Computed values

Task: estimate the ωB97M-V//ωB97X-D3(BJ) result for the gas-phase dissociation c-C4H8 → C4H7 (SMILES [CH]1CCC1) + H (parent molecule: cyclobutane) (remark: not checked against measurements).
Answer: bond dissociation energy at 0 K 4.19 eV

Task: estimate the r2SCAN+rVV10 result for the reaction HfI4 → HfI3* + I* at a full inhibitor layer of aniline (bound by aniline → C6H6N* + ½ H2; 1.9 per nm²), less one molecule per cell, on clean Ru(0001) surface (surface cell area 1.57 nm²) (remark: other bonds change too).
Answer: reacting Hf-I distance at the transition state 3.29 Å and reacting I-Ru distance at the transition state 2.74 Å